orthorhombic ordered W0.5Mo0.5S2 in Pmma | HSE06@PBE | calculated minimum vertical band gap: 1.996 eV; vs lab value: W0.5Mo0.5S2 (alloy, P63/mmc): smallest direct gap = 1.86 eV (300 K, A exciton transition energy, exciton binding not added)
rhombohedral GaInO3 in R3c | DFT-PBE | calculated minimum vertical band gap: 1.567 eV; vs lab value: GaInO3 (β-Ga2O3 type, C2/m): band gap = 3.3 eV (approximate)
NaCl-type GaN | DFT (LDA) | calculated minimum vertical band gap: 3.210 eV; vs lab value: GaN (2H, P63mc): band gap = 3.39 eV (direct)
CdPSe3, sheet | HSE06@PBE | calculated minimum vertical band gap: 2.622 eV
tetragonal Ba2HfO6Zr in P4/mmm | DFT-PBE | calculated minimum vertical band gap: 3.458 eV
orthorhombic Ga2InP3 in C2221 | HSE06@PBE | calculated minimum vertical band gap: 2.104 eV
MoO2, sheet, +4% biaxial strain in its plane | RPBE | calculated minimum vertical band gap: 1.489 eV
elpasolite Cl6Cs2LuNa | HSE06@PBE | calculated minimum vertical band gap: 6.913 eV
monoclinic Al2GeO7Si in Cm, constrained to the Sc2GeSiO7 lattice | DFT-r2SCAN | calculated minimum vertical band gap: 3.264 eV
orthorhombic HfO6Sr2Zr in Amm2 | DFT-PBE | calculated minimum vertical band gap: 3.874 eV
trigonal AlGa3H4Si4Sr4 in P3m1 | DFT-r2SCAN | calculated minimum vertical band gap: 1.256 eV
rhombohedral Li2NbO6Ta in R-3, +4.5% strain applied along the [0001] axis | DFT-PBE | calculated minimum vertical band gap: 2.790 eV
hexagonal GaLuO3 in P63/mmc, [0001], [11-20] shear strain component = +2.25% | DFT-PBE | calculated minimum vertical band gap: 2.521 eV
β-Ge3N4 in P63/m, P63 starting geometry | DFT-PBE | calculated minimum vertical band gap: 2.200 eV
monoclinic NbO5Ta in P21/m, (001) in-plane biaxial strain of -4.5% | PBE0@PBE | calculated minimum vertical band gap: 4.895 eV
monoclinic Cd3Se2Te2Zn in Cm, -3% strain applied along the [001] axis | HSE06@PBE | calculated minimum vertical band gap: 1.291 eV
hexagonal MoSeTe in P63mc | rev-vdW-DF2 | calculated minimum vertical band gap: 1.148 eV
rhombohedral Al2LaO6Sc in R32 | optB88-vdW | calculated minimum vertical band gap: 3.748 eV
orthorhombic ordered Hf0.25Zr0.75O2 in Cmmm, under 6 GPa | optB88-vdW | calculated minimum vertical band gap: 3.510 eV
tetragonal ordered Sn0.5Ge0.25Si0.25 in P-4m2 | r2SCAN+rVV10 | calculated minimum vertical band gap: 0.346 eV
rhombohedral B2CaO6Sn in R-3 | DFT-PBE | calculated minimum vertical band gap: 4.019 eV
α-Zn3P2 in P42/nmc, +1.6% biaxial strain in the (001) plane | PBE+D3(BJ) | calculated minimum vertical band gap: 0.210 eV; vs lab value: unstrained Zn3P2 (tetragonal, P42/nmc): band gap = 1.5 eV (direct)
LuGa2AlO6 in Cm, +3% biaxial strain in the (001) plane, other dimensions held | HSE06@PBE | calculated minimum vertical band gap: 4.021 eV
BaSrZrTiO6 in F-43m | DFT-PBE | calculated minimum vertical band gap: 2.274 eV